Within HSE06, boron incorporated on the gallium sublattice complexed with phosphorus incorporated on the nitrogen sublattice (B(Ga)–P(N)) in GaN (charge +1, spin 1/2, about Cs symmetry, nucleus: Ga with 3 N at 1.92 to 1.93 Å and 1 P at 2.25 Å, 2.25 Å from the atom with the most spin, mean of 2 alike) (remark: this charge is never the stable one) is found to have a nuclear quadrupole coupling constant (NQCC) of gallium-69 of 10.1 MHz, a quadrupole asymmetry parameter of 0.51, a Voronoi atomic spin population ρ of 0.011 electrons, a s-projected spin magnetization within the atom's PAW sphere of -0.002 electrons, a local p-channel spin population (PAW-sphere projection) of 0.003 electrons and a d-projected spin magnetization within the atom's PAW sphere of 0.005 electrons.

Nitrogen incorporated on the oxygen sublattice complexed with a native gallium interstitial (N(O)–Ga(i)) in β-Ga2O3 (C2/m, monoclinic) (charge +1, spin 1/2, on the O site with 3 Ga at a mean 1.87 Å, about Cs symmetry, nucleus: Ga with 3 O at 1.85 to 1.95 Å, 1 N at 1.96 Å and 1 Ga at 2.52 Å, part of the defect and with the most spin) was studied in HSE06 (remark: this charge is never the stable one), where its nuclear quadrupole coupling constant (NQCC) of gallium-69 equals -30.5 MHz, its quadrupole asymmetry parameter equals 0.87, its Voronoi atomic spin population ρ equals 0.255 electrons, its s-projected spin magnetization within the atom's PAW sphere equals 0.093 electrons, its local p-channel spin population (PAW-sphere projection) equals 0.085 electrons and its d-projected spin magnetization within the atom's PAW sphere equals 0.021 electrons.